Computed values

Calculations on trimethylaluminium adsorbed on a full inhibitor layer of acetic acid (bound by AcOH + OH* → C2H3O2* + H2O; 3.4 per nm²) on amorphous SiO2 with 4.1 OH per nm² (1.45 nm² cell, gas at 10 Pa) with transition-state theory on optB88-vdW//r2SCAN+rVV10 (remark: not checked against measurements; one patch of a glass that a learned potential made; the slab has a lower form; with estimated vibrations) yield a log10 θeq of the intact molecule at 250 °C, neglecting reactions of -2.7.

With HISS, we obtain for N_O in a-Ga2O3 (remark: a learned potential made the glass; not checked against measurements, and a related check on crystals missed) a site-to-site variation (standard deviation) of the +1/-1 defect level of 0.26 eV and a standard deviation across defect sites of the +1/-1 thermodynamic transition level measured from the valence band edge of 0.29 eV.

Calculations on the reaction [TiF5(H2O)]⁻ (octahedral, singlet) → [TiF5]⁻ (trigonal bipyramidal, singlet) in water (balanced by liquid water) with r2SCAN-D4/SMD//B3LYP-D4 with no outer waters (remark: not checked against measurements) yield a ΔG°(25 °C) of 12.2 kJ mol⁻¹.

Calculations on a Mg_Al center in alpha-alumina (R-3c) with DD-RSH-CAM yield a Mg–O nearest-neighbour bond length for charge -1 of 1.95 Å and an off-center distance of the Mg dopant, charge state -1 of 0.07 Å.